Simulation summary

PBE0-D3(BJ)//ωB97X-D3(BJ) gives gaseous HfCl4(NCMe) (name: (acetonitrile)tetrachlorohafnium) (remark: not checked against measurements) an anion vertical detachment energy (after anion rearrangement) of 3.62 eV. B2GP-PLYP-D3(BJ)//ωB97X-D3(BJ) predicts that gaseous VCl3(NiPr2) (name: trichloro(diisopropylamido)vanadium) (remark: not checked against measurements) has a negative-ion vertical detachment energy of 3.71 eV. ωB97M-V//ωB97X-D3(BJ) predicts that gaseous CoCp(CO)(thf) (name: carbonyl(cyclopentadienyl)(tetrahydrofuran)cobalt) (remark: not checked against measurements; spin-contaminated) has a negative-ion vertical detachment energy (ion made up of loosely held fragments) of 1.60 eV.